DFT results

When the reaction CH4* → CH3* + H* on Al-terminated RuAl(100) precovered with 5.6 CH3 per nm² (1.07 nm² surface supercell) is calculated with optB88-vdW//rev-vdW-DF2 (remark: the same calculation in rev-vdW-DF2 missed its lab check on clean surfaces' barriers; the layer rearranges into a higher form than its reference, and a lower one may exist), the reverse activation barrier from the separately adsorbed products is 1.13 eV.
When the step in which adsorbed CH2C(O)CHNCH and adsorbed O react to give adsorbed CH2C(O)CHNC and adsorbed OH on Cu(111) is calculated with harmonic transition-state theory on rev-vdW-DF2 (remark: this method missed its lab check on barriers), the log10 of the forward rate constant in site⁻¹ s⁻¹ at 200 °C and unit coverages is 10.6, the log10 of the forward rate constant in site⁻¹ s⁻¹ at 300 °C and unit coverages is 11.0, the log10 of the forward rate constant in site⁻¹ s⁻¹ at 400 °C and unit coverages is 11.3 and the log10(k_rev/s⁻¹) at 300 °C, per site at unit coverages is 6.7.
We ran PBEsol (partly with r²SCAN force constants) + T-matrix on the point defect As_B in BN (space group F-43m, cubic) (+1 charge state with 1 unpaired e⁻) (remark: not checked against measurements; the defect's scattering is probably a little low; a weak resonance can come from the cell's size; leaves out scattering by the defect's spin or reorientation; from a small supercell, whose images affect the defect strongly) and found that its resonance frequency for phonon scattering is 7.3 THz.
We ran transition-state theory on rev-vdW-DF2//r²SCAN+rVV10 on the reaction Ru(cymene)(chd) → Ru(cymene)* + chd (Ru(cymene)(chd) = (1,3-cyclohexadiene)(p-cymene)ruthenium) on amorphous WO3 with 4.1 OH per nm² (a model of tungsten's native oxide) (1.46 nm² cell, gas at 10 Pa) (remark: this method missed its lab check on sticking probabilities; a lower path may exist; an electron probably moves on adsorption; an upper limit; from a constrained structure, not a true saddle; one patch of a glass that a learned potential made; the adsorbed molecule is an ion; with estimated vibrations) and found that its activation energy of the reaction from the adsorbed state, from the local Arrhenius slope at 250 °C is 1.83 eV and its log10 of the forward rate constant from the adsorbed state (s⁻¹) at 250 °C is -4.1.
When gaseous SiClBr2I (name: dibromochloroiodosilane) is calculated with ωB97X-D3(BJ), the Cl–Si–I angle is 110 deg.
When an O atom (bonded to 1 In, 1 Ga and 1 Zn; 2.80 Å from the defect) at an O vacancy holding two H (charge 0; as two H on metals; the missing O was bonded to 2 In, 1 Ga and 1 Zn; nearest metals In at 2.1 Å, Zn at 2.2 Å, Ga at 2.3 Å, In at 2.6 Å and Zn at 3.0 Å) in InGaZnO4 in the amorphous state is calculated with LAK on r²SCAN geometries (remark: such values missed their lab check; a learned potential made the glass), the ¹⁷O quadrupolar coupling constant C_Q is 4.33 MHz.
When a Pca2_1 Hf0.5Zr0.5O2 (111) slab in vacuum (5 cation layers) (clean slab, biaxial strain of +1.5%, polar axis along c, alternating Hf/Zr layers) is calculated with r²SCAN+rVV10 (remark: not checked against measurements; the k-mesh can miss a band edge), the electron affinity E_vac − EC (bulk EC, surface with positive bound polarization charge) is 2.13 eV and the depth of the bulk conduction band minimum below the vacuum level of the negative polar face is 3.41 eV.
When the reaction Pt(PF3)* → Pt* + PF3* on Si-terminated PtSi(011) (axes b < a < c) is calculated with rev-vdW-DF2 (remark: this method puts whole depositions too far uphill), the ΔE_rxn (species adsorbed separately) is 1.43 eV.
We ran transition-state theory on optB88-vdW//r²SCAN+rVV10 (no better than guessing on published processes) on the initial uptake of MoO2Cl2 after the inhibitor 2,2,6,6-tetramethyl-3,5-heptanedione (enol) (100 Pa; a full layer wherever it stays) on bare Mo(110) versus amorphous Si3N4 with 4.3 NH2 and 4.3 NH per nm² (precursor at 10 Pa) (remark: r2SCAN+rVV10 missed its lab check on sticking probabilities; first steps on ideal surfaces, not a film's selectivity; one patch of a glass that a learned potential made; the slab has a lower form; this approach missed its lab check on selectivity; uptake on Mo(110) may be too high) and found that its orders of magnitude by which uptake on Mo(110) is faster than on Si3N4 at 250 °C is 17.0, its orders of magnitude by which uptake on Mo(110) is faster than on Si3N4 at 400 °C is 14.1 and its orders of magnitude by which uptake on Mo(110) is faster than on Si3N4 at 550 °C is 12.3.
We ran ωB97M-V//ωB97X-D3(BJ) on the unimolecular decomposition MoOClBr⁻ → O + MoClBr⁻ in vacuum (remark: not checked against measurements) and found that its fragmentation energy at 0 K is 6.29 eV.
We ran r²SCAN+rVV10 on SiH3(NMe2) adsorbed on amorphous SiO2 with 4.1 OH per nm² (coverage 0.69 per nm², intact) (remark: one small patch, and a learned potential made the glass; the surface is metastable, as it has a lower form) and found that its shortest hydrogen bond donated by surface O-H groups, H···N distance is 1.63 angstrom, its largest Si-N bond length change, adsorbed minus free molecule is 0.035 angstrom, its largest C-N bond length change, adsorbed minus free molecule is 0.025 angstrom and its largest Si-H bond length change, adsorbed minus free molecule is -0.012 angstrom.
We ran transition-state theory on optB88-vdW//r²SCAN+rVV10 on the reaction O-H* + HfCl4 → O-HfCl3* + HCl at a full inhibitor layer of 3-hexyne (bound by hexyne + H* → C6H11*; 2.7 per nm²) on a-TiO2 with a surface OH coverage of 4.1 per nm² (1.46 nm² supercell, gas pressure 10 Pa) (remark: not checked against measurements; a higher saddle may lie on the way; an unconfirmed saddle; one patch of a glass that a learned potential made; the rate leaves out the wait in a deeper state, so may be far too fast; with estimated vibrations) and found that its activation energy of the reaction from the adsorbed state, from the local Arrhenius slope at 250 °C is 0.73 eV, its log10 of the forward rate constant from the adsorbed state (s⁻¹) at 250 °C is 6.1, its log10(k_−1/s⁻¹) for the reverse step at 250 °C is 12.7 and its log10 γ (γ = reaction probability per collision) at 250 °C is 0.0.
When the reaction O-H* + Mo(C6H6)2 → O-Mo(C6H6)(C6H6·H)* on a-HfO2 with a surface OH coverage of 6.7 per nm² (1.19 nm² supercell, gas pressure 10 Pa) is calculated with transition-state theory on optB88-vdW//r²SCAN+rVV10 (remark: r2SCAN+rVV10 missed its lab check on sticking probabilities; a lower path may exist; one patch of a glass that a learned potential made; with estimated vibrations), the log10 of the forward rate constant from the adsorbed state (s⁻¹) at 250 °C is -2.5.
We ran PBE0-D3(BJ)//ωB97X-D3(BJ) on the gas-phase dissociative ionization e⁻ + Hf(iPr)(OMe)3 → Hf(iPr)(OMe)2 + OCH3⁺ (rearranged) + 2 e⁻ (remark: not checked against measurements) and found that its thermochemical threshold Eth(0 K) is 12.54 eV.
We ran RPBE//rev-vdW-DF2 on the elementary step BH3* → BH2* + H* on Cl-covered Rh(111) with 4.0 preadsorbed Cl atoms per nm² (1.01 nm² surface supercell) and found that its Ea from the adsorbed reactant is 0.11 eV, its reverse activation barrier from the separately adsorbed products is 0.12 eV and its ΔΔE_TS (covered − clean, each vs. gas phase) is 0.45 eV.
When Ge replacing Si at the coherent twin interface with (111) twin plane in Si (space group Fd-3m, cubic) (net charge 0 e) is calculated with r²SCAN (VASP), the ΔV_rel at a site remote from the fault plane is 2.1 Å3.
We ran PBEsol on r²SCAN+rVV10 geometries on a metal-ferroelectric-metal stack of (001)-oriented P4mm BaTiO3 and Pt(001) electrodes at zero bias (13 cation planes thick, ending in BaO, fcc Pt strained to fit the film, abrupt single-domain model) (remark: the same calculation in r2SCAN+rVV10 missed its lab check; includes any change in the interface's bonding) and found that its ΔΦB for electrons (P away from electrode − P toward electrode) is -0.38 eV.
When an O atom (bonded to 1 Ga and 2 Zn at 1.83 to 1.92 Å) in amorphous indium gallium zinc oxide with an atomic ratio of In:Ga:Zn = 1:1:2 (quenched sample no. 6, free of defects) is calculated with LAK on r²SCAN geometries (remark: such values missed their lab check; a learned potential made the glass), the ¹⁷O quadrupolar coupling constant C_Q is 4.48 MHz.
We ran harmonic transition-state theory on optB88-vdW//rev-vdW-DF2 on CH3N(CH3)CH2CHN(CH2)CH3* → CH3N(CH3)CH2CN(CH2)CH3* + H* on Al/Co-terminated CoAl(110) (remark: the same calculation in rev-vdW-DF2 missed its lab check on barriers) and found that its log10 of the forward rate coefficient in s⁻¹ at 200 °C is 7.3, its log10 of the forward rate coefficient in s⁻¹ at 300 °C is 8.4, its log10 of the forward rate coefficient in s⁻¹ at 400 °C is 9.1 and its log10(k_rev/s⁻¹) at 300 °C, per site at unit coverages is 5.2.
We ran transition-state theory on r²SCAN+rVV10 on the reaction O-H* + MoCl5 → O-MoCl4* + HCl at a full inhibitor layer of butanethiol (bound by BuSH + OH* → C4H9S* + H2O; 5.6 per nm²), less one molecule per cell, on Cu2O(100) with 5.6 bridging OH per nm² (a model of copper's native oxide) (1.43 nm² cell, gas at 10 Pa) (remark: not checked against measurements; with estimated vibrations) and found that its activation energy of the reaction from the adsorbed state, from the local Arrhenius slope at 400 °C is 1.12 eV, its log10 of the attempt frequency for reaction from the adsorbed state in s⁻¹ at 400 °C is 13.2, its log10 of the forward rate constant from the adsorbed state (s⁻¹) at 400 °C is 4.8, its log10(k_−1/s⁻¹) for the reverse step at 400 °C is 10.5 and its log10 γ (γ = reaction probability per collision) at 400 °C is -0.8.
We ran optB86b-vdW on r²SCAN geometries on Al vacancy (V_Al) diffusion in Al3Sc (space group Pm-3m, cubic) (self-diffusion, chemical potentials bounded by the elemental phases or spontaneous vacancy formation, competing compounds not considered) (remark: the same calculation in r2SCAN missed its lab check; diffusion in real samples may be far faster) and found that its activation energy for diffusion including vacancy formation in the aluminum-rich limit is 2.38 eV and its activation energy for diffusion including vacancy formation in the scandium-rich limit is 1.74 eV.
When polar orthorhombic (Pca21) ZrO2 with Y on 6.25% of the cation sites, Ge on 3.12% of the cation sites and compensating vacancies on 1.56% of the O sites (stress-free, one quasi-random Zr29Y2GeO63 cell) is calculated with r²SCAN+rVV10, the average Bader charge of Y is 2.25 e, the average Bader charge of Zr is 2.69 e, the average Bader charge of Ge is 2.48 e and the average Bader charge of O is -1.35 e.
When O at the Σ17 (530)[001] STGB in bcc Mo (1 solute atom per 0.87 nm²) is calculated with r2SCAN (remark: only its sign was checked against measurements), the Rice-Wang ΔW_sep per solute, no solute migration to a better surface site after cleavage (< 0 embrittling) is -2.01 eV and the areal change in separation energy caused by the solute, with no solute rearrangement to other sites on the fracture surface is -0.37 J/m2.
When interstitial H near the interface of Al2O3 on As-terminated In0.5Ga0.5As(001) (5.0 Å into the amorphous Al2O3 from interface 1, the upper As-terminated (001) face of In0.5Ga0.5As against Al2O3, bonded to 1 O at charge +1, bonded to 2 Al at charge -1, Fermi level at the VBM of In0.5Ga0.5As, against H2 molecules) is calculated with r2SCAN (remark: one site in one model; not checked against measurements), the defect formation energy in charge state +1 is 0.92 eV.
When the gas-phase dissociative ionization e⁻ + GeMe3(O2CH) → GeMe3 + O2CH⁺ (rearranged) + 2 e⁻ is calculated with PBE0-D3(BJ)//ωB97X-D3(BJ) (remark: not checked against measurements), the thermochemical threshold Eth(0 K) is 12.02 eV.
We ran r2SCAN on the (V_Al–V_O) defect complex in α-Al2O3 (space group R-3c, rhombohedral) (most stable configuration of each charge state) (remark: the supercell may bias an open shell's anisotropy; not checked against measurements) and found that its gradient of formation energy against tensile biaxial strain, (001) plane, charge +1, p-type limit (EF at VBM) is -7 meV/%, its strain derivative of the defect formation energy for uniaxial stress along [100] (tensile strain positive), charge state +1, EF at the VBM, minimum over defect orientations is -35 meV/% and its upper limit over orientations of the formation energy vs. tensile strain slope, uniaxial stress along [100], charge +1, Fermi energy at the valence band edge is 28 meV/%.
We ran PBE0-D3(BJ)//ωB97X-D3(BJ) on the gas-phase EI fragmentation SF4Cl + e⁻ → [SF4]⁺ + Cl + 2e⁻ (remark: not checked against measurements) and found that its thermochemical threshold Eth(0 K) is 11.97 eV.
We ran HSE06 (partly with r²SCAN force constants) + T-matrix and Boltzmann transport on the point defect Be_Al in cubic AlP (defect charge -1, carrier-phonon scattering not included) (remark: the same calculation in r2SCAN missed its lab check on dopants that give free carriers; the defect's scattering is probably a little low) and found that its defect density threshold for 10% suppression of κph at room temperature is 3.3e+19 cm⁻³ and its defect density threshold for 50% suppression of κph at room temperature is 6e+20 cm⁻³.
When vulcanite CuTe (space group Pmmn) (r2SCAN structure, axes a < b < c) is calculated with LAK (remark: without dispersion, so weakly bound layers or chains may lie too far apart; the lattice has imaginary phonons at 295 K in one or more functionals), the areal ballistic conductance for transport normal to the (001) plane is 0.0559 ×10¹⁵ S/m², the areal ballistic conductance for transport normal to the (100) plane is 0.601 ×10¹⁵ S/m², the areal ballistic conductance for transport normal to the (010) plane is 0.449 ×10¹⁵ S/m², the areal ballistic conductance for transport normal to the (110) plane is 0.632 ×10¹⁵ S/m², the areal ballistic conductance for transport normal to the (101) plane is 0.550 ×10¹⁵ S/m² and the areal ballistic conductance for transport normal to the (011) plane is 0.396 ×10¹⁵ S/m².
We ran detailed balance with unit sticking on r²SCAN+rVV10//rev-vdW-DF2 on SiH3CH3 adsorbed on W(110) (remark: the same calculation in rev-vdW-DF2 missed its lab check on binding energies) and found that its log10 of the thermal desorption rate constant k_des in s⁻¹ at 200 °C is -18.8, its log10 of the thermal desorption rate constant k_des in s⁻¹ at 300 °C is -12.6 and its log10 of the thermal desorption rate constant k_des in s⁻¹ at 400 °C is -8.3.
We ran CCSD(T)//ωB97X-D3(BJ) on the gas-phase dissociative ionization e⁻ + Sn(NMe2) → Sn⁺ + NMe2 + 2 e⁻ (remark: not checked against measurements) and found that its thermochemical threshold Eth(0 K) is 9.71 eV.
We ran PBE0-D3(BJ) on the gas-phase reaction SiHEt3 → SiEt3 + H and found that its reaction enthalpy for bond cleavage at 298 K is 372.8 kJ/mol and its ΔS of reaction at T = 298 K and p = 1 bar is 119 J/(mol K).